Computed values

At the rev-vdW-DF2 level, atomic H adsorbed on Ru(10-15) precovered with 13.3 O per nm² (1.35 nm² cell) (remark: this method missed its lab check on clean surfaces; the layer rearranges into a higher form than its reference, and a lower one may exist; the search may have missed a lower arrangement of the layer) shows a formation energy (against H2(g)) of 0.29 eV and a change in adsorption energy from the clean surface (positive if weaker) of 0.94 eV.

According to rev-vdW-DF2, the reaction TiCpCl3* + Al(CH3)3* → Al(CH3)3Cl* + TiCpCl2* on Al-terminated Al3Ti(110) (remark: this method missed its lab check; only an estimate, as no saddle converged) has an activation barrier from the separately adsorbed reactants of 0.64 eV.

At the r2SCAN+rVV10 level, a Cl atom (in ClGe; bonded to Ge) of reacted GeCl4 (split into ClGe (on Ru) and 3 × Cl (on Al and Ru)) on clean RuAl(110) (surface concentration Γ = 1.00 nm⁻²) (remark: other products may be lower) shows a bond length Cl-Ge of 2.15 Å and a height above the adsorbate-free surface's top heavy atom of 4.0 Å.

At the PBEsol ΔSCF on r2SCAN+rVV10 geometries level, a surface Si atom (bonded to 4 Ni and Si, and to S of the adsorbate; level with the adsorbate-free surface's top heavy atom; one of 2 alike) beside adsorbed atomic S on bare NiSi(010), in the setting Pnma, whose b is the shortest axis (coverage 0.89 per nm²) (remark: its lab check passed, but had no case like this; the thin slab distorts; the surface is metastable, as it has a lower form; a bond of the surface opens) shows a core-level Si 2p3/2 binding energy (from the Fermi level, calibrated to one measured line) of 99.74 eV and a core-level Si 2p3/2 binding-energy shift (relative to the substrate's own line) of -0.03 eV.

At the PBEsol level, cation-codoped polar orthorhombic HfO2 containing Lu (3.12% of cation sites) and Nb (3.12% of cation sites) (stress-free cell, one SQS of composition Hf30LuNbO64, uniform +P to -P reversal, polar ↔ spacer layers) (remark: not checked against measurements; another path to the same state is lower) shows a switching barrier of 85.3 meV per formula unit.

At the HSE06 ΔSCF on r2SCAN+rVV10 geometries level, a Ti atom (bonded to 4 Cl, and to 3 O of the surface) of intact adsorbed TiCl4 on hydroxylated α-Al2O3(0001) termination with 15.3 μ-OH/nm² (surface concentration Γ = 0.73 nm⁻²) (remark: not checked against measurements; less sure, as electrons probably drifted into a level that the hole pulls down; less sure for a transition metal in a compound) shows a core-level Ti 2p3/2 binding-energy shift (relative to Ti bonded to 4 Cl in gaseous TiCl4) of -2.77 eV.

According to optB88-vdW//rev-vdW-DF2, CH3NC adsorbed on Si-terminated Mo5Si3(110) (remark: the same calculation in rev-vdW-DF2 missed its lab check) has a formation energy (against CH4(g), NH3(g) and H2(g)) of 2.35 eV.

At the PBE0-D3(BJ)//ωB97X-D3(BJ) level, dissociative electron ionisation of an isolated HfCl(NH3) molecule into Hf(NH3)⁺, atomic chlorine and 2 outgoing electrons (remark: not checked against measurements) shows a thermochemical threshold energy at 0 K of 10.83 eV.

At the r2SCAN level, Se_Si in zinc-blende Si0.5Ge0.5 (F-43m, cubic) (atomically ordered alloy, defect with charge q = 0) (remark: such values missed their lab check; one k-point can split like atoms by about 0.3 eV) shows an initial-state Ge 2p binding-energy shift from the perfect crystal (mean over 3 atoms 2.6 Å from the defect's centre, the lower in value of 2 sorts there) of 0.27 eV and an initial-state Ge 2p binding-energy shift from the perfect crystal (one atom 2.6 Å from the defect's centre, the higher in value of 2 sorts there) of 0.47 eV.

At the RPBE on rescaled r2SCAN geometries level, nitrogen trapped by the titanium vacancy in Ti-Al compound TiAl (P4/mmm, tetragonal) (N coordinated by 2 Al and 3 Ti, vacancy formation energy included, N from NH3 releasing H2, removed Ti referenced to elemental Ti) (remark: not checked against measurements; run without spin, though r2SCAN would give the crystal moments; a site further from the vacancy may bind it more) shows a solution energy (without zero-point energy) of 0.93 eV and a solution energy (with zero-point energy from r2SCAN) of 0.51 eV.

At the HSE06 ΔSCF on r2SCAN geometries level, an In atom (with a share of the trapped electrons; neighbours O at 2.07, 2.30 and 2.56 Å; H at 2.07 Å; nearest metal In at 2.84 Å; 1.93 Å from the defect) at an O vacancy holding one H (charge -1; as H on metal; the missing O was bonded to 2 In and 1 Zn; nearest metals In at 1.9 Å, In at 2.0 Å, In at 2.6 Å, Ga at 3.2 Å and Ga at 3.3 Å) in a-InGaZnO4 (cooling rate 270 K/ps) (remark: not checked against measurements; a learned potential made the glass; metals trap two of the electrons, and in HSE06 such forms are almost never as stable as charge +1; includes a lasting rearrangement of the glass; without the cell's charged background, about 0.2 eV higher per unit of positive charge) shows a core-level In 3d binding-energy shift (relative to its element's mean in the defect-free film) of -0.17 eV.

According to r2SCAN+rVV10//rev-vdW-DF2, SiI3 adsorbate on CoSi2(111), Si-terminated (remark: the same calculation in rev-vdW-DF2 missed its lab check; some starts fell apart, so it may be short-lived) has a formation energy (against HI(g), SiH4(g) and H2(g)) of -3.70 eV.

According to CCSD(T)//ωB97X-D3(BJ), the gas-phase ion-pair formation e⁻ + MeNH2 → CH3⁺ + NH2⁻ + e⁻ (parent molecule: methylamine) (remark: not checked against measurements) has a thermochemical threshold energy at 0 K of 12.61 eV.

At the DD-PBE0 on HSE06 geometries level, the As_Si–Al_Si complex in low quartz (SiO2) (charge -1, spin 1/2, about C1 symmetry, nucleus: O with 1 Si at 1.61 Å and 1 As at 1.85 Å, 1.85 Å from the atom with the most spin) (remark: this charge is never the stable one) shows an isotropic ¹⁷O hyperfine coupling a of -149 MHz, an axial ¹⁷O hyperfine coupling b (A∥ = a + 2b) of -37.6 MHz, a quadrupole coupling eQVzz/h of ¹⁷O of -5.78 MHz and a net spin on the atom (in its Voronoi cell) of 0.219 electrons.

According to r2SCAN, Cl on W sites at the (211) twin boundary in C11b WSi2 (replacing the least crowded tungsten atom, one solute atom for every 0.85 nm²) (remark: not checked against measurements) has a segregation energy from a substitutional site in bulk WSi2 (negative if bound) of -1.29 eV.

According to HSE06 on r2SCAN+rVV10 geometries, a free-standing Hf0.5Zr0.5O2 slab (parent phase: polar orthorhombic Pca21, orientation: (100), cation layers: 8) (c-axis polarization, alternating hafnium and zirconium planes, H2O uptake of 2 per 26 Å² per side) (remark: not checked against measurements; sensitive to the arrangement of H) has a vacuum level at the polarization's positive face minus that at its negative face of -0.44 eV and a change in ionisation energy from the bare film (from the bulk band edge, mean of both faces) of -1.67 eV.